Rh in Fm-3m, Ru impurity on the (111) surface, (332) vicinal, no reconstruction, step B (close-packed, triangular microfacet), 12.3 Å terraces, Ru_ad on the terrace (fcc hollow), 1 Ru/8.0 Å of step | PBEsol | z − z(unrelaxed terrace) 1.63 angstrom | minimum Ru-Rh distance 2.32 angstrom